DFT results

Crystal; Case; Method; Remark; Migration barrier over 10 Å from the lowest-energy site [eV]
Mo interstitial in a-Ta3N5; charge q = +6, average of all cells; DFT-r2SCAN; "not checked against measurements; a learned potential made the glass; a lower path may be missing"; 5.47
Mo interstitial in a-ZrSiO4; charge q = +2, average of all cells; r2SCAN+rVV10 on r2SCAN geometries; "not checked against measurements; a learned potential made the glass"; 2.49
single W impurity in organosilicate low-k glass (SiCOH) with one methyl group for each three Si; charge q = +1, average of all cells; DD-PBE0 on r2SCAN geometries; "not checked against measurements; the glass is a bond-switching model; charge or spin leaves the guest in some cells; an electronic state is unsure; a lower path may be missing; a saddle is unconfirmed"; 2.87
single Rh impurity in phosphosilicate glass at 1 P : 8 Si; charge q = +1, average of all cells; HSE06 on r2SCAN geometries; "not checked against measurements; the glass is a bond-switching model"; 1.23
added iridium atom in amorphous SiOₓ at x = 1.5; charge q = +1, average of all cells; DFT-r2SCAN; "not checked against measurements; the glass is a bond-switching model; an electronic state is unsure; a lower path may be missing"; 4.58
additional Be atom in F-doped silica glass (SiOF) with 7% F; charge q = 0, average of all cells; DFT-r2SCAN; "not checked against measurements; the glass is a bond-switching model; charge or spin leaves the guest in some cells; a lower path may be missing"; 3.66
La interstitial in a-In2O3; charge q = +3, average of all cells; HSE06 on r2SCAN geometries; "not checked against measurements; a learned potential made the glass; a lower path may be missing"; 3.92
extra Sb atom in hydrogenated amorphous silicon carbide (SiC:H) with 42% H; charge q = 0, average of all cells; HSE06 on r2SCAN geometries; "not checked against measurements; the glass is a bond-switching model; a lower path may be missing"; 3.08
Ir interstitial in a-TiO2; charge q = +1, average of all cells; HSE06 on r2SCAN geometries; "not checked against measurements; a learned potential made the glass"; 2.66
an extra Ag atom in amorphous silicon oxycarbide with 9% C and no H; charge +1, mean over cells; HSE06 on r2SCAN geometries; "not checked against measurements; the glass is a bond-switching model"; 0.52
interstitial W in porous organosilicate glass (SiCOH) (methyl:Si ratio 2:3); charge q = 0, average of all cells; HSE06 on r2SCAN geometries; "not checked against measurements; the glass is a bond-switching model; a saddle is unconfirmed; a lower path may be missing; charge or spin leaves the guest in some cells; an electronic state is unsure"; 4.98
Ti interstitial in a-La2O3; charge q = +4, average of all cells; DFT-r2SCAN; "not checked against measurements; a learned potential made the glass; a saddle is unconfirmed; a lower path may be missing; the glass settles at the lowest site, which raises the barrier"; 8.38
Ca interstitial in a-ZrO2; charge q = +2, average of all cells; DFT-r2SCAN; "not checked against measurements; a learned potential made the glass; a lower path may be missing"; 4.14
an extra Ru atom in porous organosilicate glass (SiCOH) with two methyl groups to three Si; charge +1, mean over cells; DFT-r2SCAN; "not checked against measurements; the glass is a bond-switching model"; 0.77
added iridium atom in borosilicate glass with B:Si = 4:15; charge q = 0, average of all cells; PBEsol on r2SCAN geometries; "not checked against measurements; the glass is a bond-switching model"; 1.90
Ag interstitial in a-Si3N4; charge q = +1, average of all cells; DFT-r2SCAN; "not checked against measurements; a learned potential made the glass; a lower path may be missing; the guest binds to a flaw of the glass in some cells"; 3.59